Simulation summary

Crystal; Functional; Interlayer adhesion energy [meV Å⁻²]; Interface spacing [Å]; Interface dipole (ID) [eV]
WSi2N4 on Mo0.25W0.75Se2; r2SCAN+rVV10; 19.29; 3.38; -0.137